DFT results

r2SCAN with HSE06 band edges run on interface between Ti5Si3 and ZnSe(110) (remark: this method failed a lab check: a barrier's change between two contacts on one III–V crystal; this method failed a lab check: a barrier's change between two nitrides or other such compounds on Si or Ge) finished: electron barrier height = 0.55 eV, hole barrier height = 1.74 eV
DFT (r2SCAN) run on Pd_Mo substitutional defect at the interface between MoSi2(110) and Si(001), 2D concentration of 1.12×10¹⁴ atoms per cm² (remark: another sort of site lies lower; a nearly equal site gives another shift; an idealized interface; this method failed its lab check) finished: electron Schottky barrier height = 0.65 eV, p-type Schottky barrier height = 0.13 eV